At the r2SCAN+rVV10 level, a free-standing (100) film of 8 cation layers cut from tetragonal (P42/nmc) HfO2 (indexed on a 3.6 × 3.6 × 5.2 Å cell, 2×1 cell, bare) (remark: this method missed its lab check; it may have no barrier to the lower form; only metastable) shows an interlayer relaxation between cation layers 1 and 2 relative to the bulk (numbered from the surface with the higher vacuum level) of -9.6 %, an interlayer relaxation between cation layers 2 and 3 relative to the bulk (numbered from the surface with the higher vacuum level) of 7.6 %, an interlayer relaxation between cation layers 3 and 4 relative to the bulk (numbered from the surface with the higher vacuum level) of -0.9 %, an interlayer relaxation between cation layers 4 and 5 relative to the bulk (numbered from the surface with the higher vacuum level) of 2.3 %, an interlayer relaxation between cation layers 5 and 6 relative to the bulk (numbered from the surface with the higher vacuum level) of -1.5 % and an interlayer relaxation between cation layers 6 and 7 relative to the bulk (numbered from the surface with the higher vacuum level) of 8.5 %.